Calculated properties

B3Al2P2Sb3 in R3m was studied in HSE06, where its lowest optical phonon at the zone centre (negative if imaginary) equals 64.44 cm⁻¹. K2ZrWO6 in Fm-3m was studied in PBEsol, where its lowest optical phonon at the zone centre (negative if imaginary) equals 114.4 cm⁻¹, its mean electronic relative permittivity equals 5.549, its mean lattice thermal conductivity at 300 K equals 8.787 W/(m K), its mean lattice thermal conductivity at 300 K with a single isotope of each element equals 8.872 W/(m K), its long-wavelength refractive index (mean over directions) equals 2.356 and its birefringence (extraordinary less ordinary index) equals 0.000.